Calculated properties

In$_{3}$AgAu$_{7}$Ni$_{5}$ in Amm2 | PBEsol | ΔH$_{f}$ -0.01 eV atom⁻¹
anatase (TiO$_{2}$) | RPBE | wavenumber of the lowest-lying optical phonon at the Brillouin zone centre (negative if imaginary) 68.31 cm^-1
ordered Cd$_{0.5}$Hg$_{0.5}$Se$_{0.5}$Te$_{0.5}$ in P3m1 | MACE-MPA-0 (machine-learned potential) (remark: without LO-TO splitting) | ω$_{max}$(Γ) 171 cm^-1
ordered InAs$_{0.6}$Sb$_{0.4}$ in I$\bar{4}$m2 | PBEsol (remark: doubtful) | C44 30.28 GPa | Poisson's ratio from the Hill-averaged bulk and shear moduli 0.302 | hardness (Vickers, empirical estimate) 3.430 GPa | longitudinal acoustic velocity (polycrystalline average) 3.768 km/s | shear sound speed (polycrystalline) 2.008 km/s | Debye temperature (elastic) 213.2 K
Al2PAs in P-4m2, +2% uniaxial strain along [110] | HSE06@PBE | computed E$_{g}$ 2.06 eV
Ag$_{7}$LiO$_{4}$ in C2/m | PBE+D4 (remark: doubtful: it includes the strain energy of another functional's geometry) | ΔH$_{f}$ -0.26 eV atom⁻¹
hcp Ru in P6$_{3}$/mmc, biaxial ε$_{∥}$ = +0.75%, (0001) plane | EAM (force field) (remark: without LO-TO splitting) | ω$_{max}$(Γ) 328 cm^-1
ordered Hf$_{0.5}$Zr$_{0.5}$S$_{2}$ in P$\bar{1}$, ordered C2/m structure with 33% unlike-atom pairs | r2SCAN+D3(BJ) | volume per atom 22.4 Å^3/atom
NiAs-type CrSb in P6$_{3}$/mmc, at a pressure of 5 GPa | r²SCAN | net magnetization 1.53 Bohr magnetons per atom
LaSb2As3 in P-6m2 | PBE | volume per atom 26.9 Å^3/atom
Cu$_{2}$BaO$_{2}$ in I4$_{1}$/amd, -4.5% biaxial (100) strain at constant perpendicular cell length | LDA+U | computed E$_{g}$ 1.29 eV
stishovite (SiO$_{2}$) in P4$_{2}$/mnm, -1.2% [110] uniaxial strain | non-SCC DFTB (tight binding) | E(ε) − E(0) 2.222 meV atom⁻¹ | uniaxial stress (+ tensile, − compressive) -8.055 GPa
PdNiSi2 in P21/m, -0.5% biaxial strain in the (001) plane | PBEsol | cell parameter a 5.295 Å | cell length b 3.399 Å | lattice parameter c 5.860 Å | D$_{calc}$ 6.968 g/cm3 | average nearest-neighbor distance 2.326 Å | distance from palladium to the closest atom in its first coordination shell 2.429 Å
tetragonal strontium cadmium oxide (SrCdO2) in P4/mmm | rVV10 | electronic density of states at the Fermi level N(E$_{F}$) 0.012 states/eV per atom
AlGa$_{6}$N$_{7}$ in C2/m, biaxial ε$_{∥}$ = -0.5%, (100) plane | r²SCAN | E(ε) − E(0) 0.632 meV atom⁻¹ | mean biaxial stress (tension positive) -2.229 GPa
MnHI in P6$_{3}$/mmc | PBE | ΔH$_{f}$ 0.02 eV atom⁻¹